Task: estimate the r2SCAN meta-GGA result for cubic FeSbV.
Answer: net magnetization 0.0 μB/atom